Relaxed structures from a DFT study of B on Ga's site at the Sb core of the 90° Shockley partial in GaSb (F-43m)

They can include metastable forms and reference structures, such as a clean host or a free molecule. Learned potentials proposed many of the starting structures, and made any amorphous part.

The defect in the dipole's cell (BGa287Sb288), relaxed in r2SCAN:
576
Lattice="21.2393 -21.3152 0.0118 23.7565 21.3152 -0.032 0 0 17.3492" pbc="T T T"
Sb 22.122 -18.207 0.013
Ga 24.597 -17.309 0.01
Sb 24.492 -14.651 0.007
Sb 16.98 -14.634 0.01
Ga 19.491 -13.745 0.012
Sb 11.885 -11.098 0.022
Sb 19.455 -11.082 0.008
Sb 26.924 -11.075 -0.002
Ga 21.966 -10.199 0.003
Sb 22.003 -7.539 0.002
Ga 9.305 -6.622 0.018
Ga 16.991 -6.642 0
Sb 9.214 -3.957 0.019
Ga 4.145 -3.106 0.018
Ga 19.67 -3.105 -0.001
Sb 20.011 -0.457 0.001
Ga 1.226 0.448 0.035
Sb 22.851 3.106 -0.002
Sb 38.354 3.064 0.006
Sb 15.514 3.238 -0.001
Ga 25.376 4.009 -0.002
Ga 40.85 4.02 -0.01
Ga 17.993 4.057 0.001
Sb 33.099 6.595 0.024
Sb 18.064 6.69 0.005
Sb 25.499 6.666 -0.001
Ga 28.025 7.537 0.003
Ga 35.629 7.521 -0.005
Ga 20.548 7.566 -0.002
Sb 13.123 10.186 -0.017
Sb 20.572 10.212 0.002
Sb 28.065 10.203 -0.001
Ga 15.607 11.046 0.024
Ga 23.059 11.108 -0.007
Ga 30.581 11.094 0.014
Sb 23.02 13.763 -0.01
Sb 30.556 13.764 -0.004
Ga 18.049 14.574 -0.017
Ga 25.513 14.653 -0.011
Sb 25.404 17.311 -0.018
Ga 20.395 18.183 -0.017
Ga 34.376 -3.243 0.128
Sb 3.768 -0.45 0.099
Ga 8.599 0.427 0.078
Ga 33.073 3.899 0.066
Sb 15.579 13.681 0.067
Ga 14.949 0.677 0.34
Sb 34.965 -0.679 0.688
Ga 12.66 0.662 1.338
Sb 37.604 -0.655 1.91
Sb 13.235 -3.859 2.003
Sb 11.878 3.153 2.022
Sb 30.625 -11.096 2.141
Ga 33.113 -10.25 2.14
Sb 33.088 -7.614 2.129
Ga 13.179 -6.548 2.095
Ga 37.954 -3.275 2.147
Ga 30.794 -3.157 2.092
Ga 23.442 -3.096 2.142
Ga 15.867 -3.043 2.142
Sb 31.097 -0.502 2.122
Sb 23.731 -0.443 2.149
Ga 26.274 0.461 2.096
Ga 42.503 0.47 2.137
Ga 29.22 3.934 2.144
Ga 7.032 4.054 2.119
Ga 14.286 4.151 2.134
Ga 9.418 7.591 2.093
Ga 24.114 18.191 2.149
Sb 18.389 -18.193 2.179
Ga 20.88 -17.294 2.182
Sb 20.756 -14.641 2.177
Sb 28.191 -14.622 2.151
Ga 15.662 -13.793 2.18
Ga 23.249 -13.755 2.173
Sb 15.658 -11.104 2.171
Sb 23.206 -11.1 2.169
Ga 10.625 -10.164 2.194
Ga 18.184 -10.204 2.179
Ga 25.695 -10.203 2.17
Sb 25.721 -7.551 2.166
Sb 10.639 -7.466 2.181
Sb 18.225 -7.53 2.184
Ga 20.756 -6.654 2.172
Ga 28.213 -6.673 2.157
Sb 5.454 -3.971 2.197
Sb 20.901 -3.991 2.171
Sb 28.304 -4.017 2.159
Ga 7.963 -3.023 2.232
Sb 16.413 -0.425 2.244
Ga 18.905 0.449 2.202
Sb 4.596 3.099 2.168
Sb 19.146 3.105 2.173
Sb 26.639 3.103 2.151
Ga 36.936 3.861 2.167
Ga 21.642 4.003 2.171
Sb 29.303 6.617 2.156
Sb 36.888 6.57 2.157
Sb 21.761 6.658 2.168
Sb 14.349 6.762 2.169
Ga 31.842 7.498 2.206
Ga 16.844 7.563 2.175
Ga 24.26 7.561 2.168
Sb 16.851 10.195 2.189
Sb 24.303 10.22 2.167
Sb 31.871 10.195 2.179
Ga 19.327 11.089 2.171
Ga 26.81 11.109 2.166
Sb 19.284 13.735 2.168
Sb 26.787 13.773 2.162
Ga 21.759 14.635 2.16
Ga 29.295 14.679 2.169
Sb 21.643 17.288 2.15
Sb 23.766 20.85 2.157
Ga 35.57 -6.802 2.264
Sb 35.492 -4.171 2.328
Ga 5.081 0.454 2.25
Sb 34.288 3.01 2.293
Sb 7.673 -0.36 2.415
Ga 33.54 0.448 2.61
Sb 12.67 -0.379 3.871
Ga 12.086 -2.975 4.227
Sb 41.213 -0.465 4.242
Ga 29.869 0.44 4.245
Ga 38.638 0.449 4.197
Ga 10.673 4.109 4.22
Sb 10.655 6.739 4.248
Sb 22.128 -18.206 4.35
Sb 16.973 -14.652 4.343
Sb 24.483 -14.658 4.342
Ga 19.485 -13.761 4.343
Ga 26.96 -13.769 4.335
Sb 19.451 -11.1 4.341
Sb 26.908 -11.123 4.334
Ga 29.387 -10.252 4.317
Ga 14.399 -10.157 4.329
Ga 21.96 -10.216 4.338
Sb 21.996 -7.557 4.337
Sb 29.381 -7.62 4.325
Sb 14.419 -7.463 4.302
Ga 31.877 -6.836 4.322
Ga 24.498 -6.659 4.333
Sb 31.865 -4.221 4.281
Sb 39.18 -4.069 4.347
Sb 24.619 -4.003 4.328
Ga 19.646 -3.085 4.339
Ga 27.119 -3.107 4.327
Sb 27.381 -0.454 4.304
Ga 1.243 0.455 4.327
Sb 15.433 3.107 4.279
Sb 22.87 3.104 4.332
Sb 38.317 3.095 4.32
Sb 8.206 3.227 4.322
Ga 17.921 3.987 4.336
Ga 25.397 4.004 4.324
Ga 40.843 4.003 4.307
Sb 18.032 6.641 4.343
Sb 25.517 6.667 4.328
Ga 20.521 7.534 4.336
Ga 28.045 7.544 4.323
Ga 35.632 7.508 4.337
Ga 13.12 7.621 4.328
Sb 13.104 10.248 4.326
Sb 20.556 10.186 4.335
Sb 28.093 10.221 4.326
Ga 23.043 11.091 4.336
Ga 30.614 11.138 4.338
Sb 23.005 13.748 4.331
Sb 30.622 13.828 4.329
Ga 18.039 14.6 4.342
Ga 25.498 14.635 4.328
Sb 25.378 17.292 4.321
Ga 20.38 18.196 4.306
Ga 24.605 -17.307 4.35
Sb 11.886 -11.107 4.355
Ga 16.968 -6.605 4.351
Ga 9.391 -6.501 4.359
Sb 17.065 -3.933 4.358
Sb 9.416 -3.79 4.36
Ga 4.109 -3.121 4.352
Sb 3.752 -0.461 4.351
Sb 19.994 -0.437 4.421
Ga 15.154 0.434 4.393
Ga 22.542 0.453 4.357
Sb 30.438 3.054 4.359
Sb 33.095 6.59 4.408
Ga 15.609 11.043 4.36
Sb 15.586 13.671 4.398
Ga 34.273 -3.287 4.528
Ga 33.058 3.894 4.47
Ga 8.789 0.66 4.689
Sb 33.796 -0.693 5.064
Ga 11.072 0.651 5.693
Sb 31.149 -0.675 6.264
Sb 37.656 -0.504 6.435
Ga 42.482 0.452 6.418
Sb 11.818 3.143 6.369
Ga 9.427 7.575 6.438
Sb 18.359 -18.207 6.513
Ga 20.858 -17.311 6.516
Sb 20.741 -14.653 6.517
Sb 28.189 -14.615 6.519
Ga 23.238 -13.77 6.514
Ga 15.708 -13.742 6.511
Sb 15.679 -11.071 6.495
Sb 23.191 -11.114 6.511
Sb 30.629 -11.103 6.483
Ga 10.627 -10.169 6.524
Ga 18.201 -10.196 6.508
Ga 25.681 -10.223 6.5
Ga 33.111 -10.239 6.518
Sb 25.699 -7.574 6.504
Sb 33.098 -7.612 6.525
Sb 10.64 -7.472 6.524
Sb 18.238 -7.533 6.503
Ga 20.762 -6.658 6.505
Ga 28.191 -6.715 6.498
Ga 13.177 -6.552 6.493
Sb 28.256 -4.072 6.5
Sb 5.427 -4.007 6.509
Sb 20.89 -4 6.501
Sb 13.229 -3.861 6.482
Ga 30.743 -3.276 6.472
Ga 37.943 -3.17 6.509
Ga 7.923 -3.052 6.507
Ga 23.415 -3.1 6.502
Sb 23.754 -0.452 6.516
Ga 26.259 0.477 6.495
Sb 4.596 3.111 6.509
Sb 19.126 3.092 6.507
Sb 26.618 3.119 6.505
Ga 14.298 4.021 6.461
Ga 21.637 3.986 6.499
Ga 29.171 3.996 6.501
Ga 37.041 3.988 6.529
Ga 7.043 4.065 6.519
Sb 21.757 6.648 6.502
Sb 14.319 6.676 6.482
Sb 29.285 6.659 6.509
Sb 36.953 6.657 6.504
Ga 16.81 7.534 6.508
Ga 24.262 7.543 6.498
Ga 31.822 7.538 6.546
Sb 16.831 10.176 6.529
Sb 24.301 10.203 6.499
Sb 31.864 10.22 6.518
Ga 19.316 11.063 6.502
Ga 26.81 11.082 6.499
Sb 19.284 13.709 6.498
Sb 26.776 13.748 6.493
Ga 21.75 14.642 6.495
Ga 29.28 14.648 6.492
Sb 21.63 17.3 6.485
Ga 24.109 18.201 6.486
Sb 23.791 20.865 6.462
Ga 35.586 -6.797 6.578
Sb 35.545 -4.168 6.643
Ga 15.828 -3.005 6.554
Sb 7.335 -0.436 6.612
Ga 4.854 0.448 6.557
Ga 18.679 0.45 6.581
Sb 34.521 3.06 6.641
Sb 16.076 -0.344 6.738
Ga 35.229 0.488 6.95
Sb 11.072 -0.412 8.201
Ga 30.133 0.44 8.547
Sb 14.453 -7.514 8.641
Ga 11.717 -3.005 8.551
Sb 27.549 -0.458 8.596
Sb 41.377 -0.468 8.627
Ga 38.894 0.434 8.555
Sb 30.475 3.079 8.644
Ga 10.687 4.089 8.557
Sb 10.646 6.717 8.606
Sb 22.12 -18.21 8.686
Ga 24.596 -17.312 8.685
Sb 24.49 -14.655 8.682
Sb 16.976 -14.638 8.686
Ga 19.487 -13.75 8.688
Ga 26.956 -13.721 8.675
Sb 11.886 -11.098 8.697
Sb 19.448 -11.087 8.684
Sb 26.921 -11.08 8.672
Ga 14.411 -10.193 8.669
Ga 21.958 -10.206 8.68
Ga 29.411 -10.209 8.652
Sb 29.426 -7.565 8.668
Sb 21.991 -7.546 8.682
Ga 24.498 -6.657 8.676
Ga 31.914 -6.693 8.693
Ga 9.306 -6.622 8.692
Ga 16.994 -6.643 8.677
Sb 39.176 -4.098 8.664
Sb 9.216 -3.958 8.692
Sb 17.122 -3.982 8.673
Sb 24.621 -3.996 8.678
Sb 31.95 -4.046 8.726
Ga 4.142 -3.106 8.691
Ga 19.679 -3.108 8.683
Ga 27.129 -3.099 8.666
Sb 20.013 -0.459 8.677
Ga 1.224 0.445 8.707
Ga 22.525 0.456 8.659
Sb 8.27 3.107 8.657
Sb 22.856 3.103 8.674
Sb 38.349 3.062 8.683
Sb 15.514 3.241 8.669
Ga 25.381 4.008 8.675
Ga 40.847 4.017 8.665
Ga 17.993 4.059 8.673
Sb 33.101 6.595 8.705
Sb 18.062 6.692 8.676
Sb 25.501 6.664 8.676
Ga 28.029 7.527 8.688
Ga 35.63 7.521 8.672
Ga 13.124 7.578 8.652
Ga 20.548 7.567 8.67
Sb 13.109 10.211 8.668
Sb 20.57 10.213 8.673
Sb 28.067 10.196 8.679
Ga 15.599 11.054 8.7
Ga 23.058 11.108 8.666
Ga 30.582 11.092 8.69
Sb 15.569 13.69 8.743
Sb 23.017 13.763 8.662
Sb 30.557 13.762 8.671
Ga 18.041 14.578 8.661
Ga 25.512 14.651 8.661
Sb 25.401 17.309 8.652
Ga 20.379 18.18 8.662
Sb 3.767 -0.451 8.773
Ga 8.6 0.428 8.752
Ga 33.076 3.898 8.755
Ga 34.449 -3.257 8.863
Ga 14.949 0.679 9.012
Sb 34.97 -0.68 9.379
Ga 12.66 0.663 10.011
Sb 37.61 -0.653 10.596
Sb 13.235 -3.86 10.677
Sb 11.878 3.154 10.695
Sb 28.191 -14.622 10.827
Ga 23.249 -13.756 10.847
Sb 15.657 -11.106 10.847
Sb 23.206 -11.1 10.845
Sb 30.626 -11.095 10.817
Ga 25.695 -10.203 10.844
Sb 25.719 -7.552 10.844
Ga 28.212 -6.675 10.835
Ga 13.179 -6.549 10.769
Sb 28.306 -4.02 10.837
Ga 15.867 -3.043 10.817
Sb 31.089 -0.515 10.802
Sb 23.73 -0.443 10.828
Ga 26.274 0.46 10.765
Ga 42.507 0.47 10.814
Sb 4.596 3.099 10.843
Sb 19.146 3.105 10.845
Sb 26.638 3.101 10.833
Ga 36.932 3.855 10.847
Ga 21.642 4.003 10.843
Ga 7.032 4.054 10.795
Ga 14.286 4.152 10.805
Sb 36.887 6.566 10.833
Sb 21.761 6.658 10.84
Sb 14.349 6.763 10.839
Ga 9.418 7.592 10.77
Ga 16.844 7.564 10.847
Ga 24.26 7.561 10.842
Sb 24.302 10.22 10.839
Ga 19.327 11.089 10.843
Ga 26.81 11.109 10.841
Sb 19.285 13.735 10.841
Sb 26.786 13.773 10.834
Ga 21.759 14.635 10.834
Ga 29.295 14.679 10.842
Sb 21.644 17.287 10.822
Ga 24.115 18.191 10.82
Sb 23.77 20.85 10.833
Sb 18.39 -18.192 10.853
Ga 20.881 -17.294 10.856
Sb 20.756 -14.641 10.851
Ga 15.661 -13.795 10.856
Ga 10.625 -10.165 10.87
Ga 18.183 -10.205 10.857
Ga 33.111 -10.246 10.85
Sb 33.086 -7.609 10.872
Sb 10.638 -7.467 10.855
Sb 18.224 -7.531 10.863
Ga 20.755 -6.654 10.856
Sb 5.453 -3.971 10.868
Sb 20.899 -3.992 10.869
Ga 37.965 -3.269 10.859
Ga 30.797 -3.168 10.943
Ga 23.439 -3.095 10.864
Ga 7.963 -3.024 10.904
Sb 16.413 -0.426 10.916
Ga 18.905 0.449 10.876
Ga 5.081 0.454 10.924
Ga 29.222 3.923 10.863
Sb 29.304 6.609 10.852
Ga 31.842 7.496 10.886
Sb 16.85 10.196 10.86
Sb 31.87 10.193 10.856
Ga 35.575 -6.811 10.955
Sb 34.286 2.989 10.981
Sb 35.511 -4.183 11.068
Sb 7.673 -0.36 11.088
Ga 33.526 0.422 11.311
Sb 12.67 -0.379 12.543
Ga 12.083 -2.975 12.9
Sb 41.221 -0.464 12.921
Ga 38.646 0.451 12.876
Sb 15.434 3.104 12.949
Ga 10.673 4.105 12.894
Sb 10.656 6.734 12.922
Sb 22.13 -18.203 13.024
Ga 24.606 -17.305 13.025
Sb 24.485 -14.655 13.017
Sb 16.977 -14.649 13.018
Ga 19.49 -13.757 13.018
Ga 26.962 -13.767 13.011
Sb 11.885 -11.109 13.03
Sb 19.458 -11.095 13.017
Sb 26.91 -11.12 13.009
Ga 29.39 -10.258 12.994
Ga 14.398 -10.158 13.005
Ga 21.968 -10.21 13.015
Sb 22.007 -7.551 13.016
Sb 29.379 -7.626 13.003
Sb 14.417 -7.464 12.978
Ga 24.511 -6.651 13.015
Ga 16.965 -6.605 13.028
Ga 9.39 -6.5 13.033
Sb 39.209 -4.072 13.035
Sb 24.675 -3.999 13.033
Sb 17.058 -3.932 13.037
Sb 9.414 -3.79 13.033
Ga 4.112 -3.12 13.025
Ga 19.636 -3.083 13.024
Ga 27.198 -3.11 13.043
Sb 3.754 -0.46 13.026
Sb 27.368 -0.456 12.977
Ga 29.873 0.36 12.962
Ga 1.246 0.458 13.002
Ga 22.54 0.457 13.034
Sb 22.866 3.107 13.008
Sb 38.325 3.097 12.996
Sb 8.206 3.225 12.997
Ga 17.92 3.986 13.008
Ga 25.393 4.005 13.001
Ga 40.848 4.007 12.982
Sb 18.033 6.64 13.014
Sb 25.515 6.668 13.004
Ga 20.521 7.533 13.007
Ga 28.042 7.55 13.005
Ga 35.63 7.504 13.013
Ga 13.126 7.603 13.006
Sb 13.116 10.227 13.011
Sb 20.558 10.185 13.006
Sb 28.09 10.225 13.003
Ga 15.618 11.033 13.039
Ga 23.044 11.092 13.008
Ga 30.612 11.14 13.013
Sb 23.008 13.748 13.003
Sb 30.621 13.829 13.003
Ga 18.049 14.595 13.021
Ga 25.5 14.638 13
Sb 25.382 17.294 12.992
Ga 20.403 18.2 12.986
Ga 31.851 -6.789 13.054
Sb 19.991 -0.436 13.097
Ga 15.153 0.432 13.065
Sb 30.449 2.993 13.07
Sb 33.093 6.583 13.085
Sb 15.599 13.659 13.079
Sb 31.777 -4.155 13.227
Ga 33.056 3.885 13.153
Ga 34.25 -3.306 13.254
Ga 8.789 0.657 13.363
Sb 33.751 -0.732 13.778
Ga 11.072 0.648 14.367
Sb 31.08 -0.952 14.956
Sb 11.819 3.138 15.043
B 30.781 -3.265 15.131
Sb 37.641 -0.504 15.102
Ga 42.49 0.458 15.094
Ga 14.302 4.007 15.135
Ga 9.429 7.569 15.112
Sb 23.797 20.867 15.138
Sb 18.367 -18.2 15.188
Ga 20.865 -17.301 15.191
Sb 20.752 -14.642 15.191
Sb 28.189 -14.616 15.194
Ga 23.25 -13.752 15.188
Ga 15.71 -13.74 15.185
Sb 15.681 -11.07 15.169
Sb 23.215 -11.09 15.186
Sb 30.632 -11.109 15.159
Ga 33.117 -10.259 15.194
Ga 10.625 -10.17 15.198
Ga 18.204 -10.193 15.182
Ga 25.709 -10.183 15.175
Sb 33.108 -7.635 15.203
Sb 10.637 -7.473 15.198
Sb 18.24 -7.53 15.177
Sb 25.754 -7.521 15.179
Ga 20.766 -6.654 15.18
Ga 13.174 -6.552 15.168
Ga 28.259 -6.633 15.171
Sb 5.427 -4.006 15.184
Sb 20.898 -3.997 15.176
Sb 28.555 -3.969 15.169
Sb 13.223 -3.861 15.156
Ga 37.961 -3.166 15.183
Ga 7.923 -3.052 15.181
Ga 23.427 -3.099 15.177
Ga 15.819 -3.003 15.229
Sb 23.751 -0.45 15.191
Ga 4.854 0.449 15.232
Ga 26.255 0.477 15.172
Sb 4.596 3.111 15.184
Sb 19.122 3.094 15.181
Sb 26.615 3.118 15.18
Ga 21.633 3.99 15.173
Ga 29.171 3.987 15.177
Ga 37.049 3.991 15.202
Ga 7.043 4.064 15.194
Sb 14.327 6.658 15.156
Sb 21.754 6.65 15.176
Sb 29.285 6.653 15.183
Sb 36.956 6.658 15.178
Ga 16.814 7.526 15.184
Ga 24.258 7.545 15.173
Ga 31.819 7.539 15.218
Sb 16.841 10.167 15.205
Sb 24.3 10.205 15.174
Sb 31.862 10.221 15.191
Ga 19.323 11.058 15.177
Ga 26.807 11.09 15.172
Sb 19.295 13.703 15.174
Sb 26.775 13.753 15.167
Ga 21.759 14.642 15.17
Ga 29.28 14.65 15.166
Sb 21.649 17.301 15.161
Ga 24.122 18.204 15.161
Ga 35.593 -6.809 15.255
Sb 35.573 -4.181 15.326
Sb 7.335 -0.436 15.287
Ga 18.675 0.453 15.256
Sb 34.531 3.064 15.311
Sb 16.073 -0.343 15.412
Ga 35.209 0.487 15.621
Sb 11.072 -0.413 16.877
Sb 31.84 -3.972 17.124
Ga 11.715 -3.005 17.227
Ga 30.137 0.37 17.187
Ga 38.887 0.434 17.221
Ga 10.687 4.085 17.231
Ga 26.957 -13.718 17.349
Ga 14.41 -10.192 17.343
Ga 29.414 -10.211 17.325
Sb 29.428 -7.566 17.339
Sb 14.451 -7.514 17.314
Ga 24.513 -6.649 17.343
Ga 31.893 -6.643 17.314
Sb 39.199 -4.1 17.328
Sb 17.116 -3.981 17.343
Sb 24.683 -3.992 17.32
Ga 27.215 -3.103 17.293
Sb 27.543 -0.456 17.277
Sb 41.373 -0.466 17.297
Ga 22.522 0.46 17.333
Sb 30.485 3.031 17.289
Sb 8.269 3.105 17.332
Sb 10.648 6.712 17.281
Ga 13.13 7.558 17.323
